Calculated properties

Q: What does DFT-r2SCAN give for an O atom (bonded to 3 In; 3.14 Å from the defect) at an O vacancy (charge +2; the missing O was bonded to 2 In and 1 Zn; nearest metals In at 2.2 Å, Zn at 2.3 Å, In at 2.4 Å, Ga at 3.2 Å and In at 3.5 Å) in low-density amorphous structure of InGaZnO4 at 4.75 grams per cubic centimetre (remark: not checked against measurements; a learned potential made the glass; includes a lasting rearrangement of the glass; without the cell's charged background, about 0.2 eV higher per unit of positive charge; with the core hole its sign may differ)?
A: The initial-state chemical shift of the O 1s binding energy from its mean in the defect-free film is 0.22 eV and the initial-state oxygen 1s core-electron binding energy minus that of the same atom without the defect is 0.28 eV.